DFT results

crystal  symmetry  theory  remark  ΔEf [eV/atom]  measured
CaCu2In  No. 225  DFT-LDA  doubtful: it includes the strain energy of another functional's geometry  -0.1  -
TiTaGaC  No. 164  SCAN  doubtful: it includes the strain energy of another functional's geometry  -0.7  -
Pb2CuZnO4  P4/mmm  r2SCAN meta-GGA  -  -1.0  -
Po3TeSe8  No. 10  PBEsol+D3(BJ)+SOC  doubtful: it includes the strain energy of another functional's geometry  0.0  -
AlB2-type TaB2  P6/mmm  AM05+SOC  doubtful: it includes the strain energy of another functional's geometry  -0.7  formation enthalpy -50.2 kcal/mol, or -0.726 eV/atom
AgAlTe2 (silver aluminum telluride)  No. 84  TPSS  -  -0.2  -
WIn2PO8  Cmmm  HSE06 hybrid DFT  -  -1.7  -
Ta3NbPd8  No. 12  r2SCAN meta-GGA  -  -0.5  -
MnSF  P3m1  rVV10  not the ground state  -1.4  -
Hf2ZrS2TeSe3  Cm  rMS-RPBEl  doubtful: it includes the strain energy of another functional's geometry  -1.3  -
Sr3STe2  No. 139  PBEsol+D3(BJ)  -  -1.9  -
SnWS4  No. 10  BEEF-vdW  -  -0.4  -
Ba2Bi2O2S3  No. 12  SevenNet-0 (machine-learned potential)  -  -1.5  -
NaSnGaF6  No. 149  RPA@r²SCAN  -  -2.7  -
HgZnSSe  No. 25  r2SCAN meta-GGA  -  -0.6  -
La2RuPd  No. 123  rSCAN  doubtful: it includes the strain energy of another functional's geometry  -0.5  -
Zr3RuPd2Al3  No. 189  r2SCAN meta-GGA  -  -0.8  -
Pd2NiGe4  No. 166  DFT (PBEsol)  -  -0.3  -
PdCuZn2  No. 123  DFT (PBEsol)  -  -0.3  -
Bi3AlSe6  No. 160  DFT-LDA  doubtful: it includes the strain energy of another functional's geometry  -0.4  -
AgAl2Te3I  No. 8  DFT-LDA  doubtful: it includes the strain energy of another functional's geometry  -0.4  -
InZn2  No. 139  DFT (PBEsol)  -  0.1  -
MoRu3Al2  No. 123  DFT (PBEsol)  -  -0.5  -
PbZn4Te5  No. 44  r2SCAN meta-GGA  -  -0.5  -
Nb2MoAl  No. 40  r²SCAN+SOC  -  -0.2  -
SrScZn4  Pmmm  DFT (PBEsol)  -  -0.2  -
MnGe2SeTe2  No. 156  r²SCAN+rVV10  not the ground state  -0.3  -
Al2InGaAsSb3  Amm2  vdW-DF2  -  -0.2  -
SrCaAu2Sn2  No. 164  BEEF-vdW  -  -0.7  -
Li3SeF  Pm-3m  PBEsol+D3  -  -2.0  -
ZrVB4  No. 191  r²SCAN+SOC  -  -0.9  -
D019 titanium trialuminide  -  LAK  -  -0.4  TiAl3 (DO22, I4/mmm): formation enthalpy -146.4 kJ/mol, or -0.3793 eV/atom (298 K)